crystal & space group & method & result \\
\hline
AlPtGd & Pnma & DFT (r2SCAN) & states at the Fermi level 0.46 per eV per atom \\
NiTaP8 & P-31c & DFT (r2SCAN) & states at Fermi level with spin-orbit coupling 0.38 per eV per atom; cohesive energy with spin-orbit coupling 4.24 eV/atom \\
PdHgNa2F6 & P1 & r2SCAN shifted to the HSE06 gap & refractive index at long wavelengths 1.60; electronic permittivity 2.55; refractive index at 589 nm 1.62; birefringence at long wavelengths 0.088; birefringence at 589 nm 0.093; Abbe number 34 \\
Ni13Ga5 & C2/m & DFT (r2SCAN) & volume 11.2 Å³ per atom \\